DFT results

Crystal, Symmetry, Theory, Remark, Highest zone-center phonon frequency [cm-1]
cristobalite-type BPO4, I-4, PBE+D3(BJ)-ATM, without LO-TO splitting, 1083
B2 YZn, Pm-3m, DFT (PBE), without LO-TO splitting, 142